* tetragonal (P42/nmc) ZrO2 with S on 6.25% of the anion sites, σ = 0, Zr32O60S4 supercell: DFT (r2SCAN) (remark: the same calculation in r2SCAN+rVV10 missed its lab check; the tetragonal cell is distorted, and is tetragonal only on average) ⟨ε^S⟩, static relative permittivity 34.7, smallest principal component of the clamped static dielectric tensor 20.9, intermediate principal value of the clamped static dielectric tensor 37.4, largest principal static εr at constant strain 45.9
* rutile TiO2 with 2 La for Ti and 1 O vacancy in 8 formula units, lowest arrangement found, stress-free, space group P1, the ideal rutile cell's axes a ≤ b, single domain at 0 K and fixed strain: DFT (LDA) (remark: the same calculation in r2SCAN+rVV10 missed its lab check; the rutile cell is probably only metastable; the rutile cell is partly reconstructed; undoped rutile TiO2 comes out much too soft) mean static dielectric constant ε0 22.9, static εr (E ∥ a) 21.5, total (electronic + ionic) dielectric constant along b 22.2, εc(0) 24.9
* monoclinic ZrO2, space group P21/c, doped with beryllium (6.25% of cation sites) and containing 3.12% compensating oxygen vacancies, no applied stress, one SQS realization with cell contents Zr30Be2O62: r2SCAN+rVV10 ⟨ε^S⟩, static relative permittivity 18.2, smallest principal component of the clamped static dielectric tensor 15.6, intermediate principal value of the clamped static dielectric tensor 18.8, largest principal static εr at constant strain 20.2
* Ti-doped monoclinic HfO2 (P21/c) with 12.5% of cation sites substituted, -2% biaxial strain relative to the polar phase's (111) plane, lowest-energy orientation for this phase, one Hf28Ti4O64 SQS cell: DFT-PBEsol (remark: not checked against measurements; the monoclinic phase is strongly distorted) ⟨ε^S⟩, static relative permittivity 25.0, out-of-plane static dielectric constant at constant strain, long axis about 55° and twofold axis about 55° off the film normal, the normal lying in its acute angle 24.1, direction-averaged optical permittivity 5.21, smallest principal component of the clamped static dielectric tensor 16.3, intermediate principal value of the clamped static dielectric tensor 23.9, largest principal static εr at constant strain 34.9